First-principles data

## AlCdAsS [R3m]
DFT (PBEsol) results
remark: doubtful
one-third of the trace of the high-frequency dielectric tensor: 7.899
static refractive index n(0) averaged over directions: 2.811

## yttrium(III) telluride [Fddd]
DFT (PBEsol) results
atomic volume: 33.4 A^3/atom

## TlKSrO2 [C2/m]
HSE12 results
calculated band-gap energy: 2.95 eV

## Ga5B3N6As2 [P3m1]
DFT (PBEsol) results
frequency of the lowest Γ-point optical mode (negative values denote imaginary frequencies): 27.75 cm⁻¹